DFT results

- HfSSe (P2/m), Zr substituting for Hf (next to 4 S and 2 Se), under -3% of biaxial strain in the (100) plane ({0001} on the underlying hexagonal axes), 1 in 8: PBE+D3(BJ) lattice constant a 6.017 Å, lattice constant b 3.548 Å, lattice constant c 6.130 Å, mean distance from the doped site to its 6 nearest neighbours 2.578 Å, change in volume per atom -0.039 %
- BiSb3Se3Te3 (Cm, no. 8): MACE-MPA-0+D3(BJ) (machine-learned potential) volume 29.5 Å³/atom
- copper indium ditelluride (P-4m2, no. 115), 2D slab, 2 ML: PBEsol+D3(BJ) electron affinity 3.84 eV
- IrCu (P-6m2, no. 187), (11-20) face, 8.0 Å slab: WC (remark: doubtful: it includes the strain energy of another functional's geometry) surface energy 2.61 J/m2
- Ag3In2Sn (P4/mmm, no. 123): WC density of states within about 0.4 eV of the Fermi level 0.345 states/eV per atom
- Na5Li3O4 (P-43m): PBEsol calculated band gap 2.65 eV
- α-cristobalite-like carbon dioxide (P4_12_12, no. 92), (100) face, 10.2 Å slab: HSE03 ionization energy 10.61 eV
- SrBi2O6 (P-31m, no. 162): r2SCAN formation energy -1.49 eV/atom
- delta′-niobium(III) nitride, (10-10) face, 5.0 Å slab: r2SCAN mean distance to the nearest neighbour 2.127 Å, distance between the film's outermost nuclei 3.823 Å, shortest distance between two atoms 2.118 Å
- Na2ClF (P4/mmm, no. 123): PBEsol energy of mixing from NaF and NaCl in the Fm-3m structure 127.8 meV/atom
- NbWMo (P3m1, no. 156), silver incorporated on the molybdenum sublattice (Ag_Mo), 25% Ag-doped: PBEsol density of states within about 0.4 eV of the Fermi level 0.721 states/eV per atom
- Ga2SeS (P-6m2), Cl substituting for S, 1 in 8: r2SCAN+rVV10 substitution energy 1.05 eV
- Hf4Zr2TiIrSi8 (Pm): AM05 density of states within about 0.4 eV of the Fermi level 0.417 states/eV per atom
- Co4HfZrSi4 (C2/m): PBEsol formation energy -0.86 eV/atom
- Si4Ge3C (P-43m), Al substituting for Si, 6.25% Al: PBE (remark: doubtful) density of states within about 0.4 eV of the Fermi level 0.170 states/eV per atom
- Ga3AlIn2N6 (P31m, no. 157), (10-10) face, 14.8 Å slab: RPBE (remark: doubtful: it includes the strain energy of another functional's geometry) surface energy 1.32 J/m2